DFT (LDA) gives a neutral magnesium vacancy defect in trigonal Al2 Mg1 (space group P-3m1) (27-atom cell) a density of states within about 0.4 eV of the Fermi level of 0.387 states/eV per atom.
PBE+D3(BJ) gives monoclinic gallium chloride (space group C2/m) a static permittivity of 7.8.
HSEsol gives a sheet of Pt3SSe5 a theoretical widest gap near the Fermi level of 2.161 eV and a theoretical gap between filled and empty levels of 2.161 eV.
DFT (PBEsol) gives a neutral germanium antisite on the silicon site (next to 1 Ge and 3 Si) in rhombohedral ordered Si0.5Ge0.5 (space group R3m) (under +2.4% of biaxial strain in the (0001) plane ({111} on the underlying cubic axes), 32-atom cell, Si-rich) a defect formation energy of -0.10 eV.
PBE+D3(BJ) gives a sheet of Sb2SeTe2 (space group R3m) (2 layers) a cleavage energy of 0.50 J/m².
DFT (PBEsol) gives an orthorhombic Ge2 Ni1 Pd1(100) slab (space group Pmn21) (3.5 Å film) a work function of 4.87 eV.
DFT (PBE) predicts that ZnCd2Sb2P4 (space group P-42m) has a density of states within about 0.4 eV of the Fermi level of 0.204 states/eV per atom, a shear modulus (Hill average) of 10.91 GPa, a Young's modulus (Hill average) of 30.58 GPa and a highest zone-centre vibration of the computed cell of 269.6 cm⁻¹.
DFT (PBEsol) gives an orthorhombic Pd1 Th1(001) slab (space group Pnma) (8.7 Å film) (remark: doubtful) a density of states within about 0.2 eV of the Fermi level of 1.113 states/eV per atom.
DFT (PBE) gives a neutral rhodium vacancy defect in tetragonal Pb2 Rh1 (space group I4/mcm) (24-atom cell, Rh-rich) a defect formation energy of 0.25 eV.
MACE-MPA-0 (machine-learned potential) gives an orthorhombic Co1 Ru1(001) slab (space group Cmcm) (9.8 Å film) a surface energy of 2.56 J/m².
DFT (PBE) predicts that the (010) surface of InGaPAs (space group Cm) (4.1 Å film) has an ionization potential of 5.18 eV.
PW91 gives the (110) surface of half-Heusler HfNiSn (space group F-43m) (8.6 Å film) a work function of 3.92 eV.
DFT (PBEsol) predicts that a neutral oxygen vacancy defect (site 2 of 4) in monoclinic La1 Nb2 O8 Y1 (space group C2) (24-atom cell, from the pure elements) has a defect formation energy of 5.83 eV.
DFT (PBE) gives monoclinic Ge2 Si6 Ta3 Ti1 (space group C2) (remark: doubtful: the average over energy may be far from the value at the Fermi level itself, and can even change the other way) a density of states within about 0.4 eV of the Fermi level of 0.342 states/eV per atom.
DFT (r2SCAN) predicts that Fe2Pd3Pt3 (space group Fmm2) (remark: doubtful: it includes the strain energy of another functional's geometry) has an energy of formation of -0.22 eV per atom.
DFT (PBE) predicts that monoclinic ordered Ba0.5Sr0.5Al4 (space group C2/m) has a density of states within about 0.4 eV of the Fermi level of 0.287 states/eV per atom.
DFT (LDA) predicts that the (001) surface of ZrTiO4 (space group P2/c) (12.7 Å film) has an ionization potential of 6.45 eV.
DFT (r2SCAN) gives orthorhombic ordered Al0.25In0.75P0.25As0.5Sb0.25 (space group Amm2) a mean distance from Al to its 6 nearest neighbours of 2.707 Å.
DFT (PBEsol) predicts that a tetragonal La1 Nb1 O8 Si2(100) slab (space group I-4m2) (6.9 Å film) has a mean distance to the nearest neighbour of 1.732 Å, a distance between the film's outermost nuclei of 5.990 Å and a shortest distance between two atoms of 1.585 Å.
DFT (PBEsol) gives orthorhombic barium monosilicide (space group Cmcm) (remark: doubtful) a mean Fermi velocity of 3.261 10⁵ m/s.
DFT (PBEsol) predicts that a neutral nickel antisite on the copper site in tetragonal Al3 Cu1 Ni1 Pt1 (space group P4mm) (24-atom cell) has a density of states within about 0.4 eV of the Fermi level of 0.305 states/eV per atom.
DFT (r2SCAN) gives a hexagonal Ga4 Li1 Y1(11-20) slab (space group P-6m2) (4.4 Å film) a work function of 4.13 eV.
DFT (PBEsol) gives a rhombohedral Al1 As1 Ga1 N1(11-20) slab (space group R3m) (7.1 Å film) an ionization potential of 4.99 eV.
DFT (PBEsol) gives an α-elemental magnesium(10-10) slab (16.5 Å film) a mean distance to the nearest neighbour of 3.123 Å, a distance between the film's outermost nuclei of 14.43 Å and a shortest distance between two atoms of 3.115 Å.
hybrid DFT (HSE06) predicts that a sheet of Tl2O (space group R-3m) (2 layers) has an ionization potential of 5.09 eV.
hybrid DFT (HSE06) gives a rhombohedral ordered Cs0.5K0.5Br(11-20) slab (space group R-3m) (9.9 Å film) an ionization potential of 6.23 eV.
DFT (PBEsol) gives a neutral Cs vacancy in CsKMnH6 (space group F-43m) (36-atom cell) a net spin moment of the cell of 13 μB and a largest spin moment on one atom of 3.047 μB.
DFT (PBEsol) gives fluorine-site sulfur in β-plumbous fluoride (1 in 16) a lattice constant a of 5.964 Å, a mean distance from the doped site to its 4 nearest neighbours of 2.697 Å and a change in volume per atom of 3.734 %.
DFT (PBEsol) predicts that copper-site iron (16-fold site) in AuBe5-type LuCu5 (1 in 20) has a density of states within about 0.4 eV of the Fermi level of 0.669 states/eV per atom, a spin polarisation near the Fermi level of -26.11 %, a net spin moment of the cell of 2.877 μB and a largest spin moment on one atom of 2.767 μB.
PBE0 gives monoclinic Cl3 I1 Tl2 Zn1 (space group P21) a theoretical band gap of 5.15 eV.
DFT (PBEsol) predicts that an orthorhombic B2 Co1 Ni1(010) slab (space group Amm2) (5.7 Å film) has a surface energy of 3.16 J/m².
DFT (PBEsol) gives monoclinic Co6 Ru1 (space group C2/m) a shortest distance between two atoms of 2.420 Å.